DFT results

With DFT (r2SCAN), we obtain for orthorhombic KZrF5(001) (No. 71) (9.1 Å thick film) an ionization energy of 9.9 eV.
Calculations on monoclinic CaAuBiSe3(010) (No. 11) (6.0 Å thick film) with HSEsol yield an ionization energy of 5.5 eV.
With DFT (LDA), we obtain for wurtzite-stannite Li2CdGeS4(110) (10.2 Å thick film) an ionization energy of 6.1 eV.
With DFT (r2SCAN), we obtain for the (0001) surface of Pd2TeSe6 (P-31m) (4.8 Å film) an ionization energy of 5.4 eV.
With AM05, we obtain for tetragonal GeTe(100) (No. 83) (11.1 Å thick film) an ionization energy of 4.5 eV.
Calculations on tetragonal BaCrS2(001) (No. 129) (9.0 Å thick film) with hybrid DFT (HSE06) yield an ionization energy of 3.6 eV.
Calculations on a freestanding sheet of orthorhombic HRhS2 (No. 31) (N = 3 layers) with r2SCAN+D3(BJ) yield an ionization energy of 5.6 eV.
With SCAN+rVV10, we obtain for orthorhombic NaAuO2(100) (No. 63) (9.0 Å thick film) an ionization energy of 4.9 eV.
Calculations on orthorhombic Cu2O3(010) (No. 43) (14.9 Å thick film) with HLE16 yield an ionization energy of 8.6 eV.
Calculations on a (100) film of Na3H2I (about 9 Å thick (on the ordered crystal's own axes), with Ag for the outermost Na) with DFT (PBEsol) yield an ionization energy of 5.4 eV.
With DFT (PBEsol), we obtain for rhombohedral InGaP2(11-20) (No. 166) (8.0 Å thick film) an ionization energy of 5.0 eV.
Calculations on rhombohedral TlAsTe2(11-20) (No. 160) (8.3 Å thick film) with DFT (r2SCAN) yield an ionization energy of 4.8 eV.
With DFT (PBEsol), we obtain for tetragonal LaInOSe2(101) (No. 129) (7.8 Å thick film) an ionization energy of 4.2 eV.
With hybrid DFT (HSE06), we obtain for a neutral Br vacancy defect (next to 3 Ge) in a sheet of PbGe2Br6 (supercell of 27 atoms) an ionization energy of 5.0 eV.
Calculations on trigonal InSiO3(11-20) (No. 162) (7.1 Å thick film) with DFT (PBEsol) yield an ionization energy of 7.1 eV.
Calculations on trigonal CdZn3Se2Te2(11-20) (No. 156) (8.4 Å thick film) with DFT (PBEsol) yield an ionization energy of 5.5 eV.
Calculations on hexagonal Ca2NCl(11-20) (No. 194) (5.4 Å thick film) with HISS yield an ionization energy of 3.6 eV.
Calculations on monoclinic Tl5F3Br2(010) (No. 12) (6.4 Å thick film) with DFT (PBEsol) yield an ionization energy of 5.3 eV.
Calculations on orthorhombic Cu2V2O7(010) (No. 43) (5.1 Å thick film) with DFT (r2SCAN) (remark: not the ground state) yield an ionization energy of 7.3 eV.
With r2SCAN+D3(BJ), we obtain for a freestanding sheet of trigonal La2SnI2 (No. 164) (N = 3 layers) an ionization energy of 4.6 eV.
When InAs (F-43m) is measured, the ionisation energy is 5.31 eV (photothreshold). With PBEsol+D3(BJ), we obtain for tetragonal InAs(001) (No. 136) (8.6 Å thick film) an ionization energy of 5.0 eV.
Calculations on a (001) thin film of ScAlN2 (thickness ≈ 8 Å, indexed as {100} in the underlying cubic cell) with DFT (PBEsol) yield an ionization energy of 3.1 eV.
With DFT (r2SCAN), we obtain for orthorhombic BeZnS2(100) (No. 31) (10.8 Å thick film) an ionization energy of 6.5 eV.
With DFT (r2SCAN), we obtain for trigonal CdGa2HfO6(11-20) (No. 164) (3.4 Å thick film) an ionization energy of 6.9 eV.